| Crystal | Theory | Remark | ΔE_diss(0 K) [eV] |
|---|---|---|---|
| the gas-phase dissociation InH2Me⁻ → InH2 + CH3⁻ | ωB97M-V//ωB97X-D3(BJ) | not checked against measurements | 3.08 |
| anion dissociation (CHBr2⁻ → CHBr + Br⁻, gas phase) | ωB97M-V//ωB97X-D3(BJ) | not checked against measurements; a ground state's spin is unsure | 1.36 |
| gas-phase dissociation GeH2(tBu)⁺ → GeH(tBu)⁺ + H | ωB97M-V//ωB97X-D3(BJ) | not checked against measurements | 3.17 |
| gas-phase dissociation GeEt3Cl⁺ → GeEt2Cl + C2H5⁺ | ωB97M-V//ωB97X-D3(BJ) | not checked against measurements | 2.40 |